First-principles data

## Ba$_{5}$Sb$_{2}$OSe (space group P4/mmm, tetragonal)
r2SCAN+rVV10 shifted to the HSE06 gap results
calculated absorption onset relative to the band gap: 0.04 eV
direct absorption edge (α = 10 μm⁻¹): 1.96 eV
α$_{dir}$(589 nm): 13 per μm
ideal solar cell efficiency for a 0.5 μm thick absorber with direct absorption only: 31.0 %

## Rb$_{2}$LaNpTe$_{4}$ (space group P2/m, monoclinic)
r2SCAN+rVV10 shifted to the HSE06 gap results
calculated absorption onset relative to the band gap: 0.19 eV
direct absorption edge (α = 10 μm⁻¹): 2.53 eV
α$_{dir}$(589 nm): 0.30 per μm
ideal solar cell efficiency for a 0.5 μm thick absorber with direct absorption only: 18.0 %

## Mg2CoCr3S8 (space group R-3m)
r2SCAN shifted to the HSE06 gap results
calculated absorption onset relative to the band gap: 0.41 eV
direct absorption edge (α = 10 μm⁻¹): 2.94 eV
α$_{dir}$(589 nm): 0.00 per μm
ideal solar cell efficiency for a 0.5 μm thick absorber with direct absorption only: 11.7 %

## Cs$_{3}$GaTe$_{3}$ (space group C2/m, monoclinic)
r2SCAN+rVV10 shifted to the HSE06 gap results
calculated absorption onset relative to the band gap: 0.36 eV
direct absorption edge (α = 10 μm⁻¹): 3.24 eV
α$_{dir}$(589 nm): 0.00 per μm
ideal solar cell efficiency for a 0.5 μm thick absorber with direct absorption only: 7.1 %

## Cu$_{2}$ZnO$_{4}$ (space group Pbcm, orthorhombic)
r2SCAN shifted to the HSE06 gap results
calculated absorption onset relative to the band gap: 0.36 eV
direct absorption edge (α = 10 μm⁻¹): 2.24 eV
α$_{dir}$(589 nm): 1.8 per μm
ideal solar cell efficiency for a 0.5 μm thick absorber with direct absorption only: 19.2 %

## BiIn$_{2}$AlSe$_{6}$ (space group C2/c, monoclinic)
r2SCAN+rVV10 shifted to the HSE06 gap results
calculated absorption onset relative to the band gap: 0.39 eV
direct absorption edge (α = 10 μm⁻¹): 2.59 eV
α$_{dir}$(589 nm): 0.12 per μm
ideal solar cell efficiency for a 0.5 μm thick absorber with direct absorption only: 14.6 %

## InSe$_{3}$ (space group P1, triclinic)
r2SCAN+rVV10 shifted to the HSE06 gap results
calculated absorption onset relative to the band gap: 0.23 eV
direct absorption edge (α = 10 μm⁻¹): 2.43 eV
α$_{dir}$(589 nm): 4.8 per μm
ideal solar cell efficiency for a 0.5 μm thick absorber with direct absorption only: 24.9 %

## Ge5TeSe4 (space group C2/m)
r2SCAN shifted to the HSE06 gap results
calculated absorption onset relative to the band gap: 0.22 eV
direct absorption edge (α = 10 μm⁻¹): 0.93 eV
α$_{dir}$(589 nm): 130 per μm
ideal solar cell efficiency for a 0.5 μm thick absorber with direct absorption only: 6.7 %